Simulation summary

Calculations on LiPaSn2S5 [Cmc2_1, No. 36] with r2SCAN+rVV10 yield a ΔH_f of -1.14 eV atom⁻¹.